Calculated properties

| Compound | Symmetry | Case | Functional | Calculated electronic band gap [eV] |
|---|---|---|---|---|
| Co2Ir2Ru3 | R-3m, no. 166 | - | r2SCAN | 0.0 |
| C19H14F6N2 | P-1 | at 0.5 GPa | LDA | 1.5 |
| SnHfZn2O6 | R3, no. 146 | - | TASK | 4.0 |
| In2Ag3 | P-3m1, no. 164 | - | r2SCAN | 0.0 |
| Mg3Hg3Se4Te2 | P3m1 | - | r2SCAN0 | 1.2 |
| Rh2Ru2WNb | Imm2, no. 44 | with the lattice vectors of NbWRu2Co2 | HSE06 | 0.0 |
| Nb2SbO7F | Cmmm, no. 65 | biaxial ε_∥ = -1.5%, (001) plane | TASK | 2.8 |
| VMoS2Se2 | R3m | - | BEEF-vdW | 0.0 |